PBEsol+D3(BJ) gives an isolated sheet of tellurite (tellurium dioxide) (2-layer-thick film) a direction-averaged hole mass m$_h$ (harmonic mean) of 0.559 m₀.

hybrid DFT (HSE06) gives AgCuLi$_2$S$_2$ [No. 115] (remark: doubtful: it includes the strain energy of another functional's geometry) an energy of mixing ΔE$_{mix}$ (reference states: LiCuS and LiAgS, both in space group P42/mmc) of 6.343 meV atom⁻¹.

DFT-PBEsol predicts that S$_2$SeTeZn$_4$ [No. 38] has a computed band gap of 0.75 eV.

DFT (r2SCAN) gives BiLaSe$_4$Y$_2$ [No. 123] a density of electronic states g(E) within roughly 0.4 eV on either side of the Fermi level of 0.472 states/eV per atom.

DFT-PBEsol predicts that CN$_3$Ta$_2$W$_2$(11$\bar{2}$0) surface [No. 156] (film thickness 7.3 Å) has a WF of 4.65 eV.

DFT (LDA) predicts that HfSi$_4$V [No. 38] has a density of electronic states g(E) within roughly 0.2 eV on either side of the Fermi level of 0.617 states/eV per atom.

DFT (r2SCAN) gives KRb2AsClF5 [I4mm] a m$_e$* of 1.72 m₀.

DFT (r2SCAN) gives a (001) thin film of titanium monocarbide (ca. 13 Å thick) a WF of 4.58 eV.

MACE-MPA-0 (machine-learned potential) gives Ge$_2$HfO$_{16}$Si$_2$Sn$_3$ [No. 25] an incompressibility of 209 GPa.

DFT-PBEsol gives the point defect In$_{Si}$ in MgO$_4$SiZn [No. 74] (1-in-8 replacement) (remark: doubtful) a substitutional energy of 4.62 eV.

WC gives TaS2 [R-3m] a total DOS at the Fermi energy of 0.472 states/eV per atom and a mean Fermi velocity ⟨v$_F$⟩ of 6.242 10⁵ m/s.

SevenNet-l3i5 (machine-learned potential) gives O substituting for N (next to 3 Al and 1 In) in InAlN2 [Cm] (under +1% of biaxial strain in the (10-10) plane (on the ordered crystal's own axes), 1 in 16) a substitutional energy of -2.21 eV.

DFT-PBE gives O substituting for N in In4NPAs2 [P1] (1 in 4) (remark: doubtful: the average over energy may be far from the value at the Fermi level itself, and can even change the other way) a density of electronic states g(E) within roughly 0.4 eV on either side of the Fermi level of 0.099 states/eV per atom.

PBE+D3(BJ) gives Sb substituting for W (site 2 of 2) in W3HfS8 [P-6m2] (1 in 9) a substitutional energy of 4.42 eV.

DFT-PBE gives the point defect V$_{In}^{0}$ in InNb$_6$Sn [No. 200] (simulation box of 32 atoms) an avg. 1NN radial relaxation around the defect (+ outward, − inward) of -0.065 Å and a maximum host-atom displacement of 0.066 Å.

DFT-PBEsol gives Al$_2$CoNi(110) surface [No. 123] (film thickness 6.1 Å) a density of electronic states g(E) within roughly 0.2 eV on either side of the Fermi level of 0.612 states/eV per atom and a maximum local spin moment of 0.000 Bohr magnetons.